Simulation summary

Formula, Space group, Method, Remark, ω_max(Γ) [cm-1]
CdAuAgGeTe4, I-4, PBEsol, without LO-TO splitting, 204